adsorbate-free InP(110), etch step CCl4(g) → CCl3 (near the surface, with no covalent bond to it) + Cl (on 1 In) (CCl4 breaking its C-Cl bond), lateral cell area of 1.47 nm² by transition-state theory on RPBE//r2SCAN+rVV10 (remark: not checked against measurements) => log10 of the rate of crossing the barrier in s⁻¹ (from the gas at 1 Torr, per free site, 25 °C) -14.1, log10 of the rate of crossing the barrier in s⁻¹ (from the gas at 1 Torr, per free site, 250 °C) -7.0, log10 of the rate of crossing the barrier in s⁻¹ (from the gas at 1 Torr, per free site, 600 °C) -3.0
(110)-oriented germanium in which every top surface atom carries one H atom, etch step (*Ge)(*GeH)2Ge(OH) + HF(g) → (*Ge)(*GeH)GeF(OH) + *GeH2 (HF breaking the Ge-Ge chain bond), periodic slab with a lateral area of 1.36 nm² by transition-state theory on r2SCAN+rVV10 (remark: this method missed its lab check on barriers) => log10 of the rate of crossing the barrier in s⁻¹ (from the gas at 1 Torr, per free site, 25 °C) -22.1, log10 of the rate of crossing the barrier in s⁻¹ (from the gas at 1 Torr, per free site, 250 °C) -11.5, log10 of the rate of crossing the barrier in s⁻¹ (from the gas at 1 Torr, per free site, 600 °C) -5.7, log10 of the rate constant of crossing the barrier in s⁻¹ (from the adsorbed state, 25 °C) -21.0, log10 of the rate constant of crossing the barrier in s⁻¹ (from the adsorbed state, 250 °C) -6.8, log10 of the rate constant of crossing the barrier in s⁻¹ (from the adsorbed state, 600 °C) 0.9
bare diamond(100), with symmetric dimers (2×1), etch step CHF3(g) → CF2 (near the surface, with no covalent bond to it) + F (on 1 C) + H (on 1 C) (CHF3 breaking its C-F bond), 1.01 nm² cell by transition-state theory on HSE06-D3(BJ)//r2SCAN+rVV10 (remark: not checked against measurements; other bonds change too; r2SCAN+rVV10's magnetism here may be an artefact) => log10 of the rate of crossing the barrier in s⁻¹ (from the gas at 1 Torr, per free site, 25 °C) -25.4, log10 of the rate of crossing the barrier in s⁻¹ (from the gas at 1 Torr, per free site, 250 °C) -13.7, log10 of the rate of crossing the barrier in s⁻¹ (from the gas at 1 Torr, per free site, 600 °C) -7.3, log10 of the rate constant of crossing the barrier in s⁻¹ (from the adsorbed state, 25 °C) -17.3, log10 of the rate constant of crossing the barrier in s⁻¹ (from the adsorbed state, 250 °C) -4.8
β-Si3N4(0001) surface terminated with 6.0 F and 6.0 NH per nm², etch step (*N)SiF3 + Cl(g) → *N• + SiClF3(g) (Cl• breaking the last Si-N back bond, from the Si side; once the site has reacted with 2 HF), lateral cell area of 1.50 nm² by transition-state theory on HSE06-D3(BJ)//r2SCAN+rVV10 with a ωB97M-V cluster correction (remark: r2SCAN+rVV10 missed its lab check on barriers; semilocal DFT tends to lower or remove radicals' barriers; without the halogen atom's spin-orbit coupling) => log10 of the rate of crossing the barrier in s⁻¹ (from the gas at 1 Torr, per free site, 25 °C) -3.4, log10 of the rate of crossing the barrier in s⁻¹ (from the gas at 1 Torr, per free site, 250 °C) -0.4, log10 of the rate of crossing the barrier in s⁻¹ (from the gas at 1 Torr, per free site, 600 °C) 1.3
otherwise bare AlN(10-10), reaction H2(g) + C2H5* → H* + C2H6(g) (exchange with a surface group; the molecule's H atom bonds to the surface group's C atom, and the rest of the molecule stays on the surface) at a surface Al atom, next to an H-covered N atom, in-plane cell area 1.23 nm² by transition-state theory on r2SCAN+rVV10 (remark: not checked against measurements) => log10 of the rate of crossing the barrier in s⁻¹ (from the gas at 1 Torr, per free site, 1100 °C) 1.2, log10 of the rate of crossing the barrier in s⁻¹ (from the gas at 1 Torr, per free site, 1350 °C) 1.6, log10 of the rate of crossing the barrier in s⁻¹ (from the gas at 1 Torr, per free site, 1600 °C) 1.9
H-terminated Si(111) except at the reaction site, reaction Si3H8(g) → Si2H5* + SiH3* (dissociative adsorption) at two neighbouring top atoms (bare Si and bare Si), 1.15 nm² slab cell by transition-state theory on HSE06-D3(BJ)//r2SCAN+rVV10 (remark: r2SCAN+rVV10 missed its lab check on barriers; a lower path may exist) => log10 of the rate of crossing the barrier in s⁻¹ (from the gas at 1 Torr, per free site, 400 °C) 1.2, log10 of the rate of crossing the barrier in s⁻¹ (from the gas at 1 Torr, per free site, 600 °C) 1.2, log10 of the rate of crossing the barrier in s⁻¹ (from the gas at 1 Torr, per free site, 800 °C) 1.3, log10 of the rate of crossing the barrier in s⁻¹ (from the gas at 1 Torr, per free site, 1000 °C) 1.4, log10 of the rate constant of crossing the barrier in s⁻¹ (from the adsorbed state, 400 °C) 8.5, log10 of the rate constant of crossing the barrier in s⁻¹ (from the adsorbed state, 600 °C) 9.4
α-cristobalite SiO2(101) with 4.9 NH2 per nm², etch step (*O)SiF3 + HF(g) → *OH + SiF4(g) (HF breaking the last Si-O back bond; once the site has reacted with 2 HF), periodic slab with a lateral area of 1.63 nm² by transition-state theory on rev-vdW-DF2//r2SCAN+rVV10 (remark: r2SCAN+rVV10 missed its lab check on barriers; the surface is metastable, as it has a lower form) => log10 of the rate of crossing the barrier in s⁻¹ (from the gas at 1 Torr, per free site, 250 °C) -1.0, log10 of the rate of crossing the barrier in s⁻¹ (from the gas at 1 Torr, per free site, 600 °C) 0.2, log10 of the rate constant of crossing the barrier in s⁻¹ (from the adsorbed state, 25 °C) -5.3, log10 of the rate constant of crossing the barrier in s⁻¹ (from the adsorbed state, 250 °C) 2.3, log10 of the rate constant of crossing the barrier in s⁻¹ (from the adsorbed state, 600 °C) 6.4
hydroxylated wurtzite ZnO(0001), with 5.6 bridging OH per nm², reaction O-In(acac)2* + H2O → O-In(OH)(acac)* + Hacac (co-reactant's ligand exchange; following O-H* + In(acac)3 → O-In(acac)2* + Hacac; the grafted In is bonded to one O and one OH of the surface), 1.08 nm² cell by transition-state theory on ωB97M-V//r2SCAN+rVV10 (remark: r2SCAN+rVV10 missed its lab check on barriers; a lower path may exist; the polar slab has an unscreened field; the products lie above the transition state) => log10 of the rate of crossing the barrier in s⁻¹ (from the gas at 1 Torr, per free site, 200 °C) 2.2, log10 of the rate of crossing the barrier in s⁻¹ (from the gas at 1 Torr, per free site, 300 °C) 2.1, log10 of the rate of crossing the barrier in s⁻¹ (from the gas at 1 Torr, per free site, 400 °C) 2.0, log10 of the rate constant of crossing the barrier in s⁻¹ (from an intermediate, 100 °C) -0.1, log10 of the rate constant of crossing the barrier in s⁻¹ (from an intermediate, 200 °C) 2.8, log10 of the rate constant of crossing the barrier in s⁻¹ (from an intermediate, 300 °C) 4.6
amorphous HfO2 with 6.7 OH per nm², reaction O-Zr(C5H5)(NMe2)2* + H2O → O-Zr(C5H5)(NMe2)(OH)* + HNMe2 (co-reactant's ligand exchange; following O-H* + ZrCp(NMe2)3 → O-Zr(C5H5)(NMe2)2* + HNMe2; the grafted Zr is bonded to one O and one OH of the surface), 1.19 nm² cell by transition-state theory on r2SCAN+rVV10 (remark: this method missed its lab check on barriers; one patch of a glass that a learned potential made) => log10 of the rate of crossing the barrier in s⁻¹ (from the gas at 1 Torr, per free site, 300 °C) 4.5, log10 of the rate of crossing the barrier in s⁻¹ (from the gas at 1 Torr, per free site, 400 °C) 4.1, log10 of the rate constant of crossing the barrier in s⁻¹ (from the adsorbed state, 100 °C) 5.0, log10 of the rate constant of crossing the barrier in s⁻¹ (from the adsorbed state, 200 °C) 6.4, log10 of the rate constant of crossing the barrier in s⁻¹ (from the adsorbed state, 300 °C) 7.3, log10 of the rate constant of crossing the barrier in s⁻¹ (from the adsorbed state, 400 °C) 8.0
α-Al2O3 (0001), clean surface, etch step CH3Cl(g) → CH3 (on 1 O) + Cl (on 1 Al), with the surface's O-Al and O-Al formed (CH3Cl breaking its C-Cl bond), lateral cell area of 1.37 nm² by transition-state theory on HSE06-D3(BJ)//r2SCAN+rVV10 (remark: not checked against measurements) => log10 of the rate of crossing the barrier in s⁻¹ (from the gas at 1 Torr, per free site, 250 °C) -2.0, log10 of the rate of crossing the barrier in s⁻¹ (from the gas at 1 Torr, per free site, 600 °C) -0.5, log10 of the rate constant of crossing the barrier in s⁻¹ (from the adsorbed state, 25 °C) -9.4, log10 of the rate constant of crossing the barrier in s⁻¹ (from the adsorbed state, 250 °C) -0.3, log10 of the rate constant of crossing the barrier in s⁻¹ (from the adsorbed state, 600 °C) 4.6
bare InAs(110) surface, reaction SiH4(g) → SiH3* + H* (dissociative adsorption; SiH3 goes to the As atom and H to the In atom) at two bonded surface atoms (bare In and bare As), 1.57 nm² slab cell by transition-state theory on ωB97M-V//r2SCAN+rVV10 (remark: r2SCAN+rVV10 missed its lab check on barriers) => log10 of the rate of crossing the barrier in s⁻¹ (from the gas at 1 Torr, per free site, 400 °C) -6.0, log10 of the rate of crossing the barrier in s⁻¹ (from the gas at 1 Torr, per free site, 550 °C) -4.3, log10 of the rate of crossing the barrier in s⁻¹ (from the gas at 1 Torr, per free site, 700 °C) -3.2, log10 of the rate constant of crossing the barrier in s⁻¹ (from the adsorbed state, 400 °C) 0.8, log10 of the rate constant of crossing the barrier in s⁻¹ (from the adsorbed state, 550 °C) 2.7, log10 of the rate constant of crossing the barrier in s⁻¹ (from the adsorbed state, 700 °C) 4.1
LaF3(0001) slab, ligand transfer F* + HI → I* + HF, which hands I to a top La atom (originally bonded to 9 F), lateral cell area of 1.33 nm² by transition-state theory on ωB97M-V//r2SCAN+rVV10 (remark: r2SCAN+rVV10 missed its lab check on barriers; a higher saddle may lie on the way; a lower path may exist; other bonds change too; the products lie above the transition state; the saddle may be that of another motion) => log10 of the rate of crossing the barrier in s⁻¹ (from the gas at 1 Torr, per free site, 150 °C) 4.5, log10 of the rate of crossing the barrier in s⁻¹ (from the gas at 1 Torr, per free site, 250 °C) 4.0, log10 of the rate of crossing the barrier in s⁻¹ (from the gas at 1 Torr, per free site, 350 °C) 3.7, log10 of the rate constant of crossing the barrier in s⁻¹ (from the adsorbed state, 150 °C) 11.9, log10 of the rate constant of crossing the barrier in s⁻¹ (from the adsorbed state, 250 °C) 11.9, log10 of the rate constant of crossing the barrier in s⁻¹ (from the adsorbed state, 350 °C) 12.0
otherwise bare InN(11-20), reaction H2(g) + CH3* → H* + CH4(g) (exchange with a surface group; the molecule's H atom bonds to the surface group's C atom, and the rest of the molecule stays on the surface) at a surface In atom, next to an H-covered N atom, in-plane cell area 1.40 nm² by transition-state theory on r2SCAN+rVV10 (remark: not checked against measurements) => log10 of the rate of crossing the barrier in s⁻¹ (from the gas at 1 Torr, per free site, 400 °C) -4.5, log10 of the rate of crossing the barrier in s⁻¹ (from the gas at 1 Torr, per free site, 550 °C) -3.1, log10 of the rate of crossing the barrier in s⁻¹ (from the gas at 1 Torr, per free site, 700 °C) -2.1
bare anatase TiO2(001), etch step CH2F2(g) → CH2 (on 2 O) + 2 F (each on 1 Ti), with the surface's Ti-O and Ti-O parted (CH2F2 breaking its C-F bond), lateral cell area of 1.28 nm² by transition-state theory on RPBE//r2SCAN+rVV10 (remark: not checked against measurements; the surface is metastable, as it has a lower form) => log10 of the rate of crossing the barrier in s⁻¹ (from the gas at 1 Torr, per free site, 25 °C) -13.1, log10 of the rate of crossing the barrier in s⁻¹ (from the gas at 1 Torr, per free site, 250 °C) -7.1, log10 of the rate of crossing the barrier in s⁻¹ (from the gas at 1 Torr, per free site, 600 °C) -3.7
clean GaN(10-10) apart from one Mg atom occupying the nearest like top-layer site not bonded to the site, reaction NH3(g) + CH3* → NH2* + CH4(g) (exchange with a surface group; the molecule's H atom bonds to the surface group's C atom, and the rest of the molecule stays on the surface) at a surface Ga atom, next to an H-covered N atom, in-plane cell area 1.32 nm² by transition-state theory on HSE06-D3(BJ)//r2SCAN+rVV10 (remark: not checked against measurements) => log10 of the rate of crossing the barrier in s⁻¹ (from the gas at 1 Torr, per free site, 700 °C) 1.8, log10 of the rate of crossing the barrier in s⁻¹ (from the gas at 1 Torr, per free site, 900 °C) 1.9, log10 of the rate of crossing the barrier in s⁻¹ (from the gas at 1 Torr, per free site, 1100 °C) 2.0, log10 of the rate constant of crossing the barrier in s⁻¹ (from the adsorbed state, 700 °C) 5.2, log10 of the rate constant of crossing the barrier in s⁻¹ (from the adsorbed state, 900 °C) 6.6, log10 of the rate constant of crossing the barrier in s⁻¹ (from the adsorbed state, 1100 °C) 7.5
GaAs(110), with one OH on each top Ga and one H on each top As, reaction O-H* + ZnEt2 → O-ZnEt* + C2H6 (first ligand exchange), 1.35 nm² cell by transition-state theory on ωB97M-V//r2SCAN+rVV10 (remark: r2SCAN+rVV10 missed its lab check on barriers) => log10 of the rate of crossing the barrier in s⁻¹ (from the gas at 1 Torr, per free site, 100 °C) -0.7, log10 of the rate of crossing the barrier in s⁻¹ (from the gas at 1 Torr, per free site, 200 °C) -0.7, log10 of the rate of crossing the barrier in s⁻¹ (from the gas at 1 Torr, per free site, 300 °C) -0.7, log10 of the rate of crossing the barrier in s⁻¹ (from the gas at 1 Torr, per free site, 400 °C) -0.7, log10 of the rate constant of crossing the barrier in s⁻¹ (from the adsorbed state, 100 °C) 1.1, log10 of the rate constant of crossing the barrier in s⁻¹ (from the adsorbed state, 200 °C) 3.4